DFT results

r2SCAN+rVV10 predicts that (0001)-oriented wurtzite Al$_{0.67}$Sc$_{0.33}$N between short-circuited titanium-terminated TiN(111) electrodes (8 cation planes thick, ordered alloy with zigzag chains of the rarer cation, rock-salt TiN strained to fit the film, abrupt single-domain model, with Ru in place of the metal of the electrode's first plane at its top interface, polarized toward the top interface, at the interface that the polarization points away from) (remark: not checked against measurements; the electrode is strained by up to 5.6%) has an areal density of contacts from the film's Sc to the electrode's Ti of 14.5 per nm², a shortest length of contacts from the film's Sc to the electrode's Ti of 2.69 Å and a mean length of contacts from the film's Sc to the electrode's Ti of 3.17 Å.